| compound | system | method | remark | Gibbs energy of the product complex relative to the separated reactants (25 °C) [kJ/mol] |
|---|---|---|---|---|
| the aqueous cleavage of the Si-O bond of SiF3-OSi(OH)3 (a cluster model of SiO2) by water (helped by H3PO4) | 3 further explicit waters, etchant at 1 mol/L, associative path | ωB97M-V/SMD//B3LYP-D4 | this method missed its lab check | 21.0 |
| HF-promoted aqueous hydrolysis of SiCl₂(OH)-Cl at the Si-Cl bond | 3 added explicit waters, c(etchant) = 1 mol/L, along the associative path | r2SCAN-D4/SMD//B3LYP-D4 | this method missed its lab check | -28.4 |